Simulation summary

r2SCAN+rVV10 gives zinc-blende ZnTe(110)/cubic HfO2(110) a work of separation of 0.795 J/m², a shortest distance across of 1.85 Å and an interface dipole of 1.45 eV.

r2SCAN+rVV10 predicts that β-Mo2N(001)/rock-salt MgO(100) (remark: this method failed a lab check: work of separation) has a work of separation of 2.38 J/m².

r2SCAN+rVV10 gives fcc Pt(100)/cubic BaS(100) (remark: this method failed a lab check: work of separation) a work of separation of 1.60 J/m².

r2SCAN+rVV10 predicts that trigonal MgBr2(0001)/rhombohedral MoS2(0001) has a work of separation of 0.237 J/m², a shortest distance across of 3.54 Å and an interface dipole of -0.114 eV.